{"compound": "polar Pca2_1 Hf₀.₅Zr₀.₅O₂(111) slab between the (0001) faces of two ruthenium electrodes shorted together", "system": "6 cation planes thick, ordered alloy, hcp Ru strained to fit the film, abrupt single-domain model, polarization counted from cubic fluorite, with In in place of all the outermost cations and 1/2 O removed for each outermost cation at its top interface, polarized toward the top interface, planes counted from the interface that the polarization points away from", "method": "r2SCAN+rVV10", "remark": "not checked against measurements", "mean cation Bader charge in cation plane 1 [e]": 2.58, "mean cation Bader charge in cation plane 2 [e]": 2.67, "mean cation Bader charge in cation plane 3 [e]": 2.67, "mean cation Bader charge in cation plane 4 [e]": 2.67, "mean cation Bader charge in cation plane 5 [e]": 2.66, "mean cation Bader charge in cation plane 6 [e]": 1.56}
{"compound": "wurtzite Al₀.₆₇Sc₀.₃₃N(0001) film sandwiched between Ti-terminated TiN(111) electrodes under short-circuit conditions", "system": "8 cation planes thick, ordered alloy with zigzag chains of the rarer cation, rock-salt TiN strained to fit the film, single domain, with Al in place of the metal of the electrode's first plane at its top interface, polarized toward the top interface, planes counted from the interface that the polarization points away from", "method": "r2SCAN+rVV10", "remark": "not checked against measurements; the electrode is strained by up to 5.6%", "mean cation Bader charge in cation plane 1 [e]": 2.14, "mean cation Bader charge in cation plane 2 [e]": 2.23, "mean cation Bader charge in cation plane 3 [e]": 2.23, "mean cation Bader charge in cation plane 4 [e]": 2.23, "mean cation Bader charge in cation plane 5 [e]": 2.22, "mean cation Bader charge in cation plane 6 [e]": 2.22}
{"compound": "shorted capacitor of wurtzite Al0.67Sc0.33N (0001) on Mo(110) and under Ru(0001)", "system": "8 cation planes thick, ordered alloy with zigzag chains of the rarer cation, bcc Mo and hcp Ru strained to fit the film, abrupt single-domain model, polarized away from the top interface, planes counted from the interface that the polarization points away from", "method": "r2SCAN+rVV10", "remark": "not checked against measurements", "mean cation Bader charge in cation plane 1 [e]": 2.21, "mean cation Bader charge in cation plane 2 [e]": 2.23, "mean cation Bader charge in cation plane 3 [e]": 2.23, "mean cation Bader charge in cation plane 4 [e]": 2.23, "mean cation Bader charge in cation plane 5 [e]": 2.23, "mean cation Bader charge in cation plane 6 [e]": 2.23}
{"compound": "a shorted capacitor of wurtzite Al0.67Sc0.33N (0001) between Pt(111) electrodes", "system": "8 cation planes thick, ordered alloy with zigzag chains of the rarer cation, fcc Pt strained to fit the film, single domain, with 1/3 F added for each outermost cation at its top interface, polarized toward the top interface, planes counted from the interface that the polarization points away from", "method": "r2SCAN+rVV10", "remark": "not checked against measurements", "mean cation Bader charge in cation plane 1 [e]": 2.23, "mean cation Bader charge in cation plane 2 [e]": 2.23, "mean cation Bader charge in cation plane 3 [e]": 2.23, "mean cation Bader charge in cation plane 4 [e]": 2.23, "mean cation Bader charge in cation plane 5 [e]": 2.23, "mean cation Bader charge in cation plane 6 [e]": 2.23}
{"compound": "a shorted capacitor of tetragonal (P4mm) KNbO3 (001) between Ir(001) electrodes", "system": "16 cation planes thick, ending in NbO2 below and KO above, fcc Ir strained to fit the film, abrupt single-domain model, polarized toward the top interface, reached by spontaneous reversal from the opposite polarity, planes counted from the interface that the polarization points away from", "method": "r2SCAN+rVV10", "remark": "not checked against measurements", "mean cation Bader charge in cation plane 1 [e]": 2.56, "mean cation Bader charge in cation plane 2 [e]": 0.83, "mean cation Bader charge in cation plane 3 [e]": 2.85, "mean cation Bader charge in cation plane 4 [e]": 0.83, "mean cation Bader charge in cation plane 5 [e]": 2.85, "mean cation Bader charge in cation plane 6 [e]": 0.83}
{"compound": "RuAl(110)/FE-Hf₀.₅Zr₀.₅O₂(001) (Pca2_1)/RuAl(110) junction at zero bias (short circuit)", "system": "8 cation planes thick, ordered alloy, CsCl-type RuAl strained to fit the film, abrupt single-domain model, polarization counted from cubic fluorite, with 1/2 O removed and 1/2 N added for each outermost cation at its top interface, polarized toward the top interface, planes counted from the interface that the polarization points away from", "method": "r2SCAN+rVV10", "remark": "not checked against measurements", "mean cation Bader charge in cation plane 1 [e]": 2.49, "mean cation Bader charge in cation plane 2 [e]": 2.67, "mean cation Bader charge in cation plane 3 [e]": 2.67, "mean cation Bader charge in cation plane 4 [e]": 2.67, "mean cation Bader charge in cation plane 5 [e]": 2.67, "mean cation Bader charge in cation plane 6 [e]": 2.67}
{"compound": "short-circuited capacitor of tetragonal P4mm PbTiO₃ (001) between a SrO-terminated SrRuO₃(001) bottom electrode and an Ag(001) top electrode", "system": "17 cation planes thick, ending in TiO2, cubic perovskite SrRuO3 and fcc Ag strained to fit the film, abrupt single-domain model, polarized away from the top interface, reached by spontaneous reversal from the opposite polarity, planes counted from the interface that the polarization points away from", "method": "r2SCAN+rVV10", "remark": "not checked against measurements; the top electrode is strained by up to 5.0%", "mean cation Bader charge in cation plane 1 [e]": 2.24, "mean cation Bader charge in cation plane 2 [e]": 1.44, "mean cation Bader charge in cation plane 3 [e]": 2.31, "mean cation Bader charge in cation plane 4 [e]": 1.43, "mean cation Bader charge in cation plane 5 [e]": 2.31, "mean cation Bader charge in cation plane 6 [e]": 1.43}
{"compound": "a shorted capacitor of tetragonal (P4mm) BaTiO3 (001) on SrO-ended SrRuO3(001) and under Au(001)", "system": "17 cation planes thick, ending in TiO2, cubic perovskite SrRuO3 and fcc Au strained to fit the film, abrupt single-domain model, polarized away from the top interface, planes counted from the interface that the polarization points away from", "method": "r2SCAN+rVV10", "remark": "not checked against measurements", "mean cation Bader charge in cation plane 1 [e]": 2.24, "mean cation Bader charge in cation plane 2 [e]": 1.57, "mean cation Bader charge in cation plane 3 [e]": 2.30, "mean cation Bader charge in cation plane 4 [e]": 1.56, "mean cation Bader charge in cation plane 5 [e]": 2.30, "mean cation Bader charge in cation plane 6 [e]": 1.56}
{"compound": "a shorted capacitor of monoclinic (P21/c) ZrO2 (001) between Ir(110) electrodes", "system": "8 cation planes thick, clamped to the polar phase's lattice, twofold axis a along the polar phase's long axis, fcc Ir strained to fit the film, abrupt single-domain model, planes counted from an interface, mean of both sides", "method": "r2SCAN+rVV10", "remark": "not checked against measurements", "mean cation Bader charge in cation plane 1 [e]": 2.53, "mean cation Bader charge in cation plane 2 [e]": 2.67, "mean cation Bader charge in cation plane 3 [e]": 2.67, "mean cation Bader charge in cation plane 4 [e]": 2.67}
{"compound": "shorted capacitor of tetragonal (P42/nmc) ZrO2 (100) between O-ended RuO2(100) electrodes", "system": "8 cation planes thick, clamped to the polar phase's lattice, pseudocubic indices, fourfold axis in the plane along the polar phase's long axis, rutile RuO2 strained to fit the film, single domain, planes counted from an interface, mean of both sides", "method": "r2SCAN+rVV10", "remark": "not checked against measurements; an electrode reconstructed; an interface reacted", "mean cation Bader charge in cation plane 1 [e]": 2.66, "mean cation Bader charge in cation plane 2 [e]": 2.68, "mean cation Bader charge in cation plane 3 [e]": 2.68, "mean cation Bader charge in cation plane 4 [e]": 2.68}
{"compound": "short-circuited Pt/o-Hf₀.₅Zr₀.₅O₂/Pt heterostructure (polar Pca2_1 phase, all layers (111)-oriented)", "system": "6 cation planes thick, ordered alloy, fcc Pt strained to fit the film, abrupt single-domain model, polarization counted from cubic fluorite, with La in place of all the outermost cations and 1/2 O removed for each outermost cation at its top interface, polarized away from the top interface, planes counted from the interface that the polarization points away from", "method": "r2SCAN+rVV10", "remark": "not checked against measurements", "mean cation Bader charge in cation plane 1 [e]": 2.01, "mean cation Bader charge in cation plane 2 [e]": 2.67, "mean cation Bader charge in cation plane 3 [e]": 2.67, "mean cation Bader charge in cation plane 4 [e]": 2.67, "mean cation Bader charge in cation plane 5 [e]": 2.67, "mean cation Bader charge in cation plane 6 [e]": 2.59}
{"compound": "zero-bias junction of FE Hf₀.₅Zr₀.₅O₂(001) (Pca2_1) with Ti-terminated TiN(111) on both sides", "system": "8 cation planes thick, ordered alloy, rock-salt TiN strained to fit the film, abrupt single-domain model, polarization counted from cubic fluorite, with 1/2 H added for each outermost cation at its top interface, polarized toward the top interface, planes counted from the interface that the polarization points away from", "method": "r2SCAN+rVV10", "remark": "not checked against measurements", "mean cation Bader charge in cation plane 1 [e]": 2.22, "mean cation Bader charge in cation plane 2 [e]": 2.66, "mean cation Bader charge in cation plane 3 [e]": 2.67, "mean cation Bader charge in cation plane 4 [e]": 2.67, "mean cation Bader charge in cation plane 5 [e]": 2.67, "mean cation Bader charge in cation plane 6 [e]": 2.67}